{"compound": "pyrochlore Lu₂Sn₂O₇", "method": "r2SCAN+U", "bulk modulus [GPa]": 192}
{"compound": "HfGeO₄", "space_group": "I4₁/amd", "system": "(100)-oriented surface", "method": "r²SCAN", "surface energy [J/m2]": 1.03}
{"compound": "AcO", "space_group": "P3m1", "method": "r2SCAN+rVV10", "remark": "the magnetic order is undecided", "largest atomic moment [μB]": 0.18, "magnetisation [T]": 0.02, "size of the spin polarisation at Fermi level [%]": 31}
{"compound": "Gd₂Co₂I", "space_group": "P6₃/mmc", "method": "r²SCAN", "remark": "the magnetic order is undecided", "largest atomic moment [μB]": 7.22, "magnetisation [T]": 0.00, "size of the spin polarisation at Fermi level [%]": 0.00}
{"compound": "GdAl", "space_group": "Pbcm", "system": "(110)-oriented surface", "method": "r²SCAN", "surface energy [J/m2]": 1.16}
{"compound": "NbCoSi", "space_group": "Pnma", "system": "(101)-oriented surface, non-spin-polarized", "method": "r²SCAN", "surface energy [J/m2]": 2.84}
{"compound": "RbPaO3", "space_group": "Pm-3m", "system": "(100) surface", "method": "r2SCAN+rVV10", "remark": "may be polar", "surface energy [J/m2]": 1.53}
{"compound": "RbWF6", "space_group": "R-3", "method": "r²SCAN", "density [g/cm³]": 4.96, "energy above competing phases [meV/atom]": 1, "cohesive energy [eV/atom]": 4.71}